* subsurface interstitial F under the Ru/Si-terminated CsCl-type RuSi(110) surface, 1.4 F atoms/nm², most stable site up to 2.15 Å deep: RPBE on rescaled rev-vdW-DF2 geometries (remark: the same calculation in rev-vdW-DF2 missed its lab check on pure metals; a host atom moved far off its site; metastable, as a structure with a displaced host atom lies lower) absorption energy E_abs of F referenced to HF(g) − 1/2 H2(g) (negative when exothermic) 4.61 eV, energy with respect to surface-adsorbed F 5.33 eV
* subsurface interstitial B beneath the ferromagnetic Ni(111) surface, 2.1 B atoms/nm², most stable site up to 2.15 Å deep: RPBE on rescaled rev-vdW-DF2 geometries (remark: the same calculation in rev-vdW-DF2 missed its lab check on pure metals) incorporation energy of B with μ_B = E(BH3) − 3/2 E(H2) (gas-phase molecules, negative when exothermic) -0.88 eV, energy with respect to surface-adsorbed B -0.63 eV
* subsurface interstitial B under the W(100) surface, 1.2 B atoms/nm², most stable site 2.15 to 4.3 Å deep: RPBE on rescaled rev-vdW-DF2 geometries (remark: the same calculation in rev-vdW-DF2 missed its lab check on pure metals) incorporation energy of B with μ_B = E(BH3) − 3/2 E(H2) (gas-phase molecules, negative when exothermic) 0.92 eV, energy with respect to surface-adsorbed B 3.16 eV
* Si absorbed interstitially below the stepped Rh(211) surface, 1.4 Si atoms/nm², most stable site 2.15 to 4.3 Å deep: BEEF-vdW on rescaled rev-vdW-DF2 geometries (remark: the same calculation in rev-vdW-DF2 missed its lab check on pure metals; metastable, as a structure with a displaced host atom lies over 1 eV lower) absorption energy (Si taken from solid Si, negative if exothermic) 1.34 eV, energy with respect to surface-adsorbed Si 3.36 eV
* interstitial fluorine just below the aluminum-terminated (110) surface of Al3Ti, 1.4 F atoms/nm², most stable site up to 2.15 Å deep: RPBE on rescaled rev-vdW-DF2 geometries (remark: the same calculation in rev-vdW-DF2 missed its lab check on pure metals) absorption energy E_abs of F referenced to HF(g) − 1/2 H2(g) (negative when exothermic) 0.90 eV, energy with respect to surface-adsorbed F 2.15 eV
* subsurface interstitial P under the Si-terminated PtSi(011) surface, axes b < a < c, 1.3 P atoms/nm², most stable site up to 2.37 Å deep: r2SCAN+rVV10 on rescaled rev-vdW-DF2 geometries (remark: the same calculation in rev-vdW-DF2 missed its lab check on pure metals; metastable, as a structure with a displaced host atom lies over 1 eV lower) incorporation energy of P with μ_P = E(PH3) − 3/2 E(H2) (gas-phase molecules, negative when exothermic) 2.50 eV, energy with respect to surface-adsorbed P 2.76 eV
* subsurface interstitial H under the Cu(110) surface, 1.8 H atoms/nm², most stable site 2.15 to 4.3 Å deep: BEEF-vdW on rescaled rev-vdW-DF2 geometries hydrogen absorption energy E_abs referenced to gas-phase 1/2 H2 (negative values are exothermic) 0.69 eV
* subsurface P_i in Ir(100), 1.7 P atoms/nm², most stable site up to 2.15 Å deep: BEEF-vdW on rescaled rev-vdW-DF2 geometries (remark: the same calculation in rev-vdW-DF2 missed its lab check on pure metals; the real surface reconstructs, unlike this one; a host atom moved far off its site) incorporation energy of P with μ_P = E(PH3) − 3/2 E(H2) (gas-phase molecules, negative when exothermic) -0.04 eV
* subsurface interstitial O under the Si-terminated hexagonal MoSi2(10-11) surface, 1.4 O atoms/nm², most stable site up to 2.15 Å deep: r2SCAN+rVV10 on rescaled rev-vdW-DF2 geometries (remark: the same calculation in rev-vdW-DF2 missed its lab check on pure metals; a host atom moved far off its site) E_abs (O reference: H2O(g) − H2(g), exothermic if < 0) 1.40 eV, energy with respect to surface-adsorbed O 2.54 eV
* interstitial B atom in the subsurface layers of the Co/Si-terminated CoSi2(110) slab, 1.2 B atoms/nm², most stable site 2.15 to 4.3 Å deep: RPBE on rescaled rev-vdW-DF2 geometries (remark: the same calculation in rev-vdW-DF2 missed its lab check on pure metals) incorporation energy of B with μ_B = E(BH3) − 3/2 E(H2) (gas-phase molecules, negative when exothermic) 0.75 eV, energy with respect to surface-adsorbed B 0.77 eV
* subsurface P_i in Pd(111), 1.7 P atoms/nm², most stable site up to 2.15 Å deep: BEEF-vdW on rescaled rev-vdW-DF2 geometries (remark: the same calculation in rev-vdW-DF2 missed its lab check on pure metals) incorporation energy of P with μ_P = E(PH3) − 3/2 E(H2) (gas-phase molecules, negative when exothermic) -2.16 eV, energy with respect to surface-adsorbed P -0.44 eV
* subsurface interstitial N under the Si/Ti-terminated C54-TiSi2(131) surface, axes a < b < c, 1.4 N atoms/nm², most stable site 2.15 to 4.3 Å deep: rev-vdW-DF2 (remark: this method missed its lab check on pure metals) incorporation energy of N with μ_N = E(NH3) − 3/2 E(H2) (gas-phase molecules, negative when exothermic) 1.13 eV, energy with respect to surface-adsorbed N 1.92 eV